At the r2SCANh level, Cu16CdGa15Se16S15I (P1) shows a density of 5.10 g/cm³ and an energy above competing phases of 25 meV/atom.

According to r2SCAN+rVV10, HoGeTe3 (R-3) has a density of 6.20 g/cm³ and an energy above competing phases of 1 meV/atom.

According to r2SCAN+U, MgNiIr5CdB2 (Cmmm) has a density of 14.94 g/cm³ and a states at Fermi level of 0.41 per eV per atom.

According to r2SCAN+rVV10, V3O2Te4 (C2/m) has a density of 5.42 g/cm³, an energy above competing phases of 202 meV/atom, a cohesive energy of 4.49 eV/atom and a states at Fermi level of 0.48 per eV per atom.

According to r2SCAN+rVV10, weberite-type La3TaO7 (Cmcm) has a density of 7.10 g/cm³, an energy above competing phases of 9 meV/atom and a cohesive energy of 7.41 eV/atom.

According to LDA, Li4Sn (I4/m) has a density of 2.90 g/cm³, an energy above competing phases of 16 meV/atom and a states at Fermi level of 0.16 per eV per atom.

According to vdW-DF-cx, scandium oxide hydroxide (R-3m) has a density of 3.37 g/cm³ and an energy above competing phases of 64 meV/atom. When ScO(OH) (orthorhombic, Cmcm) is measured, the density is 3020 kg/m³.

According to r2SCAN, C40 niobium disilicide has a density of 5.67 g/cm³, an energy above competing phases of -125 meV/atom, a cohesive energy of 5.78 eV/atom and a states at Fermi level of 0.34 per eV per atom. Experiment gives NbSi2 (P6422) a density of 5.7 g/cm³ (hexagonal, 298 K).